DFT results

We ran r2SCAN+U on the (100) surface of spinel ZnFe2O4 (Fd-3m) (on: cation) and found that its energy of adsorption of H2O at a metal or metalloid ion site is -1.27 eV, its energy of adsorption of NH3 at a metal or metalloid ion site is -1.31 eV and its relative energy of adsorption ΔE_ad(H2O) − ΔE_ad(NH3) at a surface metal or metalloid ion is 0.04 eV.